compound  symmetry  functional  net magnetic moment μ [μB/atom]
CdRh2S4  Fd-3m  r²SCAN+rVV10  0.00
KMo14Sb4  P4/mmm  r2SCAN meta-GGA  0.00